Calculated properties

* amorphous Ta2O5 carrying chemisorbed O-Mo(PhEt)(PhEt·H)* (from Mo(PhEt)2 + O-H*, H added to one PhEt), 4.7 OH per nm², reaction Mo(PhEt)(PhEt·H)* + H2 → MoH(PhEt)(PhEt·H)* + H* (with that H on an atom that held the fragment), 1.27 nm² supercell, gas pressure 10 Pa: transition-state theory on optB88-vdW//r2SCAN+rVV10 (remark: not checked against measurements; a higher saddle may lie on the way; a lower path may exist; includes a rearrangement of the surface; one patch of a glass that a learned potential made; the adsorbed and transition states count from slightly different forms of the surface; the precursor's own reaction is doubtful; the reference surface isn't in its lowest form; the slab has a lower form; the surface rearranged as it relaxed; with estimated vibrations) log10 of the rate constant of the reaction from the adsorbed state in s⁻¹ (250 °C) 0.1
* clean TiN(100), reaction NiCp2 → Ni(C5H5)* + C5H5* (NiCp2 = bis(cyclopentadienyl)nickel) at a full inhibitor layer of aniline (bound by aniline → C6H6N* + ½ H2; 4.5 per nm²), less one molecule per cell,, 1.78 nm² supercell, gas pressure 10 Pa: transition-state theory on optB88-vdW//r2SCAN+rVV10 (remark: not checked against measurements; from a constrained structure, not a true saddle; with estimated vibrations) log10 of the rate constant of the reaction from the adsorbed state in s⁻¹ (250 °C) -20.5
* amorphous HfO2 with 6.7 OH/nm², reaction Hf(NO3)4 → Hf(NO3)3* + NO3* at a full inhibitor layer of aniline (bound by aniline + OH* → C6H6N* + H2O; 4.2 per nm²), 1.19 nm² supercell, gas pressure 10 Pa: transition-state theory on HSE06-D3(BJ)//r2SCAN+rVV10 (remark: not checked against measurements; a higher saddle may lie on the way; from a constrained structure, not a true saddle; one patch of a glass that a learned potential made; with estimated vibrations) log10 of the rate constant of the reaction from the adsorbed state in s⁻¹ (250 °C) -18.6
* bare (10-10) face of ruthenium, reaction [C5H14NSi]* + HfCl4 → Cl* + [C5H14NSi]HfCl3* at a full inhibitor layer of (dimethylamino)trimethylsilane (bound by SiMe3(NMe2) → SiC5H14N* + ½ H2; 2.2 per nm²), 0.92 nm² supercell, gas pressure 10 Pa: transition-state theory on rev-vdW-DF2//r2SCAN+rVV10 (remark: not checked against measurements; from a constrained structure, not a true saddle; its electronic state is in doubt; r2SCAN+rVV10's magnetism here may be an artefact; with estimated vibrations) log10 of the rate constant of the reaction from the adsorbed state in s⁻¹ (250 °C) 8.7
* bare (111) face of copper, reaction Hf(NMe2)4 → Hf(NMe2)3* + NMe2* (Hf(NMe2)4 = tetrakis(dimethylamido)hafnium) at a full inhibitor layer of octylphosphonic acid (bound by OctPO3H2 → PC8H18O3* + ½ H2; 5.4 per nm²), less one molecule per cell,, 1.48 nm² supercell, gas pressure 10 Pa: transition-state theory on optB88-vdW//r2SCAN+rVV10 (remark: not checked against measurements; a surface atom is drawn up, over an unknown barrier; from a constrained structure, not a true saddle; its electronic state is in doubt; the inhibitors move aside, over an unknown barrier; the reference layer relaxed to a lower form; with estimated vibrations) log10 of the rate constant of the reaction from the adsorbed state in s⁻¹ (250 °C) -35.2
* amorphous Al2O3 with 7.2 OH/nm², reaction Mo(CO)6 → Mo(CO)5* + CO at a full inhibitor layer of trimethoxy(phenyl)silane (bound by SiPh(OMe)3 + H* → SiC8H11O2* + CH4O; 1.8 per nm²), 1.11 nm² supercell, gas pressure 10 Pa: transition-state theory on HSE06-D3(BJ)//r2SCAN+rVV10 (remark: not checked against measurements; one patch of a glass that a learned potential made; the slab has a lower form; with estimated vibrations) log10 of the rate constant of the reaction from the adsorbed state in s⁻¹ (250 °C) -5.9
* amorphous SiO2 with 4.1 OH/nm², reaction O-H* + Ni(dmap)2 → O-Ni(dmap)* + Hdmap (Ni(dmap)2 = bis(1-dimethylamino-2-propoxo)nickel) at a full inhibitor layer of (dimethylamino)trimethylsilane (bound by SiMe3(NMe2) + H* → SiC3H9* + C2H7N; 2.8 per nm²), 1.45 nm² supercell, gas pressure 10 Pa: transition-state theory on rev-vdW-DF2//r2SCAN+rVV10 (remark: not checked against measurements; crowded by its periodic images; from a constrained structure, not a true saddle; its electronic state is in doubt; one patch of a glass that a learned potential made; the slab has a lower form; with estimated vibrations) log10 of the rate constant of the reaction from the adsorbed state in s⁻¹ (250 °C) -23.8
* amorphous MoO3 with 4.1 OH per nm² (a model of molybdenum's native oxide), reaction MoCp2H2 → MoH(C5H5)2* + H* (MoCp2H2 = bis(cyclopentadienyl)dihydridomolybdenum), 1.46 nm² cell, gas at 10 Pa: transition-state theory on optB88-vdW//r2SCAN+rVV10 (remark: r2SCAN+rVV10 missed its lab check on sticking probabilities; one patch of a glass that a learned potential made; the path was followed in a higher electronic state) log10 of the rate constant of the reaction from the adsorbed state in s⁻¹ (250 °C) 3.6, log10 of the reverse rate constant in s⁻¹ (250 °C) 12.7, log10 of the forward rate per site in s⁻¹, ignoring the reverse reaction (250 °C) 3.5
* wurtzite-type CoO(0001) surface with a bridging OH coverage of 5.7 nm⁻² (model of the native oxide of Co), reaction O-[C6H11]* + MoCl5 → O-MoCl4* + [C6H11]Cl* at a full inhibitor layer of 3-hexyne (bound by hexyne + H* → C6H11*; 2.8 per nm²), 1.40 nm² supercell, gas pressure 10 Pa: transition-state theory on HSE06-D3(BJ)//r2SCAN+rVV10 (remark: not checked against measurements; a higher saddle may lie on the way; an unconfirmed saddle; its electronic state is in doubt; other bonds change too; the adsorbed precursor is ionized, so this holds only at about one per cell; with estimated vibrations) log10 of the rate constant of the reaction from the adsorbed state in s⁻¹ (400 °C) -4.8
* bare (110) face of tungsten, reaction WOCl4 → WOCl3* + Cl* at a full inhibitor layer of aniline (bound by aniline → C6H6N* + ½ H2; 2.7 per nm²), less one molecule per cell,, 1.48 nm² supercell, gas pressure 10 Pa: transition-state theory on rev-vdW-DF2//r2SCAN+rVV10 (remark: not checked against measurements; an unconfirmed saddle; with estimated vibrations) log10 of the rate constant of the reaction from the adsorbed state in s⁻¹ (400 °C) 12.6
* amorphous Si3N4 with 4.3 NH2 and 4.3 NH per nm², carrying the product of N-H* + MoCp2H2 → N-MoH2(C5H5)* + CpH, reaction MoH2(C5H5)* + H2 → MoH3* + CpH, 1.16 nm² cell, gas at 10 Pa: transition-state theory on ωB97M-V//r2SCAN+rVV10 (remark: not checked against measurements; a lower path may exist; includes a rearrangement of the surface; its edge-sharing tetrahedra may be unusually reactive; one patch of a glass that a learned potential made; the slab has a lower form; with estimated vibrations) log10 of the rate constant of the reaction from the adsorbed state in s⁻¹ (250 °C) 5.9
* OH-covered Cu2O(100) (5.6 bridging OH per nm²), a model for native Cu oxide, reaction HfCl4 → HfCl4* (between the inhibitors) at a full inhibitor layer of 3-hexyne (bound by hexyne + H* → C6H11*; 2.8 per nm²), 1.43 nm² supercell, gas pressure 10 Pa: transition-state theory on optB88-vdW//r2SCAN+rVV10 (remark: not checked against measurements; a lower path may exist; from a constrained structure, not a true saddle; the top may be a constrained point on the way into the layer; with estimated vibrations) log10 of the rate constant of the reaction from the adsorbed state in s⁻¹ (250 °C) 2.7
* (2×1)-reconstructed Si0.5Ge0.5(100) with each dimer atom capped by one H, reaction Ge-H* + MoCl5 → Ge-Cl* + MoHCl4, 1.22 nm² supercell, gas pressure 10 Pa: transition-state theory on optB88-vdW//r2SCAN+rVV10 (remark: r2SCAN+rVV10 missed its lab check on sticking probabilities; one random arrangement of the alloy; with estimated vibrations) log10 of the rate constant of the reaction from the adsorbed state in s⁻¹ (250 °C) 6.2
* bare (110) face of molybdenum, reaction [C4H9S]* + MoF6 → F* + [C4H9S]MoF5* at a full inhibitor layer of butanethiol (bound by BuSH → C4H9S* + ½ H2; 5.9 per nm²), 1.54 nm² supercell, gas pressure 10 Pa: transition-state theory on optB88-vdW//r2SCAN+rVV10 (remark: not checked against measurements; each molecule is taken to wait as the bound ion; from a constrained structure, not a true saddle; the adsorbed precursor is ionized, so this holds only at about one per cell; the top may be a constrained point on the way into the layer; with estimated vibrations) log10 of the rate constant of the reaction from the adsorbed state in s⁻¹ (400 °C) -2.2
* Ge(100)-(2×1):H with one H per dimer atom, reaction MoO2Cl2 → MoO2Cl* + Cl*, 1.28 nm² supercell, gas pressure 10 Pa: transition-state theory on rev-vdW-DF2//r2SCAN+rVV10 (remark: this method missed its lab check on sticking probabilities; a lower path may exist; with estimated vibrations) log10 of the rate constant of the reaction from the adsorbed state in s⁻¹ (250 °C) -2.5